First-principles data

Formula & Symmetry & Case & Method & Remark & Result \\
\hline
tetragonal MoTi$_{2}$Hf$_{2}$N$_{5}$ & No. 107 & - & DFT (r2SCAN) & - & near-Fermi-level density of states (DOS, window half-width ≈ 0.2 eV) 0.403 states/eV per atom \\
orthorhombic copper metasilicate & No. 31 & at p = 2 GPa & DFT (LDA) & - & near-Fermi-level density of states (DOS, window half-width ≈ 0.2 eV) 0.331 states/eV per atom \\
monoclinic Mo$_{3}$W & No. 10 & (001) biaxial strain, ε = -0.75% & DFT-PBE & - & near-Fermi-level density of states (DOS, window half-width ≈ 0.2 eV) 0.587 states/eV per atom \\
KAu3NI & P3m1 & - & DFT-PBE & doubtful & near-Fermi-level density of states (DOS, window half-width ≈ 0.2 eV) 0.050 states/eV per atom \\
Ge3C & P3m1 & +2.25% shear strain between [11-20] and [1-100] & DFT-PBE & - & near-Fermi-level density of states (DOS, window half-width ≈ 0.2 eV) 0.141 states/eV per atom; ΔE vs. the undeformed cell 1.236 meV/atom; σ$_{shear}$ 1.036 GPa \\
tetragonal TiCoRuSi$_{6}$ & No. 107 & - & DFT (r2SCAN) & - & near-Fermi-level density of states (DOS, window half-width ≈ 0.2 eV) 0.434 states/eV per atom \\
rhombohedral Cd$_{2}$SSe & No. 166 & at p = 0.5 GPa & DFT-PBE & doubtful & near-Fermi-level density of states (DOS, window half-width ≈ 0.2 eV) 0.103 states/eV per atom \\
trigonal GeSi$_{3}$C$_{3}$Sn & No. 156 & (10$\bar{1}$0) biaxial strain, ε = +1.5% & DFT-PBE & - & near-Fermi-level density of states (DOS, window half-width ≈ 0.2 eV) 0.154 states/eV per atom \\
monoclinic MoTiS$_{4}$ & No. 10 & - & GFN1-xTB (tight binding) & doubtful: it relaxed to a cell whose proportions differ from the given one's by over 8% & near-Fermi-level density of states (DOS, window half-width ≈ 0.2 eV) 1.402 states/eV per atom; Hill-averaged shear modulus G$_{H}$ 13.90 GPa; modulus of elasticity (Hill average) 37.50 GPa \\
tetragonal PdTi$_{2}$ & No. 139 & with the lattice vectors of Hf$_{2}$Pd & r2SCAN+rVV10 & - & near-Fermi-level density of states (DOS, window half-width ≈ 0.2 eV) 0.804 states/eV per atom; ⟨v$_{F}$⟩ 3.481 10⁵ m/s \\
trigonal NiRu$_{2}$ & No. 164 & - & DFT (r2SCAN) & - & near-Fermi-level density of states (DOS, window half-width ≈ 0.2 eV) 1.327 states/eV per atom; ⟨v$_{F}$⟩ 3.836 10⁵ m/s \\
WTaSe$_{4}$ & - & nanosheet, uniaxial Δa/a$_{0}$ = +2.4%, with a the shortest lattice vector & DFT (r2SCAN) & - & near-Fermi-level density of states (DOS, window half-width ≈ 0.2 eV) 0.438 states/eV per atom \\
B27 titanium monosilicide & - & - & DFT-PBE & - & near-Fermi-level density of states (DOS, window half-width ≈ 0.2 eV) 0.866 states/eV per atom \\
Hf3Zr & Pmm2 & +2.4% biaxial strain in the (010) plane & DFT-PBEsol & - & near-Fermi-level density of states (DOS, window half-width ≈ 0.2 eV) 0.807 states/eV per atom; ⟨v$_{F}$⟩ 3.443 10⁵ m/s; ΔE vs. the undeformed cell 14.77 meV/atom; mean biaxial stress (tension positive) 4.452 GPa \\
hexagonal AlCuPd$_{2}$ & No. 187 & at p = 4 GPa & DFT-PBE & - & near-Fermi-level density of states (DOS, window half-width ≈ 0.2 eV) 0.511 states/eV per atom \\
trigonal VMo$_{2}$N$_{3}$ & No. 164 & at p = 1.5 GPa & RPBE & - & near-Fermi-level density of states (DOS, window half-width ≈ 0.2 eV) 0.743 states/eV per atom \\